r²SCAN+rVV10 run on PtSnO (space group P3m1) finished: volume = 16.0 Å³ per atom
PET-OMAD-S (machine-learned potential) run on Sn₂GePb₅ (space group Cmm2) (remark: without LO-TO splitting) finished: highest zone-center phonon frequency = 183 cm⁻¹
HSE06 run on TaFePtPd (space group I4̄m2) finished: lowest optical phonon at the zone centre (negative if imaginary) = 98.41 cm⁻¹
r2SCAN run on Ba₅SrB₂P₂O₆ (space group P6̄m2) finished: mean electronic relative permittivity = 4.608, long-wavelength refractive index (mean over directions) = 2.147, birefringence (extraordinary less ordinary index) = -0.053